DFT results

The F 1s core level of Ru2AuO3F6 (Cm, No. 8) (reference: LiF, in space group 225) was studied in r²SCAN, where its XPS binding energy shift equals 0.85 eV, its initial-state contribution to the core-level shift equals 3.58 eV and its final-state contribution to the core-level shift equals -2.73 eV.
Within r²SCAN+U, MgMn3O7 (R-3) is found to have a single-axis rms displacement u_rms (Mg, 0 K) of 0.051 Å, a single-axis rms displacement u_rms (Mn, 0 K) of 0.036 Å and a single-axis rms displacement u_rms (O, 0 K) of 0.052 Å.